Computed values

compound & symmetry & case & theory & remark & result \\
\hline
WCo$_2$Ni & I4/mmm, #139 & - & HSE06 hybrid DFT & - & density of electronic states g(E) within roughly 0.4 eV on either side of the Fermi level 0.560 states/eV per atom; G$_H$ 143.1 GPa; E$_{VRH}$ 370.8 GPa; Poisson's ratio ν$_H$ in the Hill approximation 0.295; polycrystalline longitudinal sound velocity 6.092 km s⁻¹; transverse sound velocity v$_t$ of the polycrystalline aggregate 3.283 km s⁻¹ \\
Cs$_3$RbOBr$_2$ & Immm, #71 & - & DFT (PBEsol) & doubtful & hole conductivity effective mass (directional harmonic mean) 0.904 m0 \\
Zr3NbC2N2 & R-3m & neutral Zr-on-Nb antisite, 32-atom cell & HSE06 hybrid DFT & - & density of electronic states g(E) within roughly 0.4 eV on either side of the Fermi level 0.262 states/eV per atom \\
Mg$_3$NbIr$_4$ & P4/mmm, #123 & tin atom occupying a magnesium lattice site (Sn$_\text{Mg}$) (site 3 of 3), 1 out of 12 & DFT (PBEsol) & - & ΔE$_{sub}$ -0.14 eV \\
Ba$_4$Sn$_2$Bi$_5$ & P$\bar{1}$, #2 & neutral tin vacancy defect (v$_\text{Sn}$), supercell of 33 atoms & DFT (PBEsol) & - & density of electronic states g(E) within roughly 0.4 eV on either side of the Fermi level 0.507 states/eV per atom \\
TiCrIrZn & F-43m & (110) surface, 4.3 Å film & r2SCAN meta-GGA & doubtful & E$_{surf}$ 2.14 J m⁻² \\
Al$_7$P$_5$As$_2$ & Cm, #8 & cadmium atom occupying an aluminum lattice site (Cd$_\text{Al}$) (site 6 of 7), 1 out of 21 & r2SCAN meta-GGA & - & calculated largest gap near E$_F$ 1.774 eV; calculated E$_{gap}$ (HOMO-LUMO) 0.000 eV \\
Ta3MoS7Se & R3m & neutral Mo interstitial, 36-atom cell, from the pure elements & rev-vdW-DF2 & doubtful: it includes the strain energy of another functional's geometry & defect formation enthalpy ΔH$_f$ 1.50 eV \\
VPd$_3$ & P6$_3$/mmc, #194 & - & MEAM (force field) & without LO-TO splitting & ω$_{max}$(Γ) 258 1/cm \\
Ta2PtPd4 & C2/m & (001) surface, 12.6 Å film & HSE06 hybrid DFT & - & density of electronic states g(E) within roughly 0.2 eV on either side of the Fermi level 0.297 states/eV per atom \\
SrLaFeSnO$_6$ & Pc, #7 & neutral iron vacancy defect (v$_\text{Fe}$), supercell of 40 atoms & r2SCAN meta-GGA & not the ground state & calculated E$_{gap}$ (HOMO-LUMO) 0.187 eV \\
Zr2Rh25 & R-3m & far pair & r2SCAN meta-GGA & - & density of electronic states g(E) within roughly 0.4 eV on either side of the Fermi level 1.237 states/eV per atom; pair interaction energy E$_{int}$ (negative values indicate attraction) 0.162 eV \\
Zr2CS MAX phase & P63/mmc & neutral S vacancy, 32-atom cell & vdW-DF-C09 & doubtful: the average over energy may be far from the value at the Fermi level itself, and can even change the other way & density of electronic states g(E) within roughly 0.4 eV on either side of the Fermi level 0.285 states/eV per atom \\
Y2NiAs2 & P63/mmc & - & PET-OMat-S (machine-learned potential) & - & elastic stiffness constant C$_{44}$ 58.34 GPa; Poisson's ratio ν$_H$ in the Hill approximation 0.272; polycrystalline longitudinal sound velocity 5.071 km s⁻¹; transverse sound velocity v$_t$ of the polycrystalline aggregate 2.840 km s⁻¹; θ$_D$ from elastic constants 342.3 K \\
TiVWMn & F-43m & Cr substituting for Mn, 1 in 8 & vdW-DF-C09 & doubtful: it includes the strain energy of another functional's geometry & ΔE$_{sub}$ 0.46 eV \\
K$_3$CrO$_8$ & I$\bar{4}$2m, #121 & neutral potassium vacancy defect (v$_\text{K}$) (8-fold site), 24-site supercell, all Δμ = 0 relative to the elemental phases & r2SCAN meta-GGA & - & defect formation enthalpy ΔH$_f$ 3.92 eV \\
FrNaS & Cmcm, #63 & - & r²SCAN+rVV10 & - & electron effective mass 0.27 m0 \\
Ni$_3$Fe (11$\bar{2}$0) surface & R$\bar{3}$m, #166 & 3.7-Å-thick slab & r2SCAN meta-GGA & - & work function Φ 4.15 eV \\
Rb$_2$WClBr$_5$ & I4mm, #107 & neutral bromine vacancy defect (v$_\text{Br}$) (site 1 of 2), supercell of 36 atoms & rMS-RPBEl & doubtful: a missing or small moment may come from starting with too little spin, or none & density of electronic states g(E) within roughly 0.4 eV on either side of the Fermi level 0.867 states/eV per atom \\
Zr$_2$TiSnO$_8$ & C222, #21 & - & MACE-MPA-0 (machine-learned potential) & - & G$_H$ 38.11 GPa; E$_{VRH}$ 105.5 GPa; frequency of the highest optical mode at Γ in the computed cell 741.4 1/cm; mixing enthalpy with respect to I$\bar{4}$m2 ZrTiO$_4$ and I$\bar{4}$m2 ZrSnO$_4$ -5.557 meV atom⁻¹; Poisson's ratio ν$_H$ in the Hill approximation 0.384; polycrystalline longitudinal sound velocity 6.543 km s⁻¹ \\
ScPt2In & - & (110) film, about 7 Å thick, with Al for the outermost In & HSE12s+SOC & - & calculated bandgap energy 0.00 eV \\
Mg4ScSe5 & I4/mmm & (100) surface, 7.7 Å film & r²SCAN+SOC & - & density of electronic states g(E) within roughly 0.2 eV on either side of the Fermi level 0.415 states/eV per atom \\
IrIn$_2$O$_6$ (001) surface & P4$_2$/mnm, #136 & 4.9-Å-thick slab & DFT-LDA & doubtful: it includes the strain energy of another functional's geometry & E$_{surf}$ 1.96 J m⁻² \\
AuInSn & Cm & Zn substituting for In (site 2 of 4), 1 in 12 & r2SCAN meta-GGA & - & ΔE$_{sub}$ 0.30 eV \\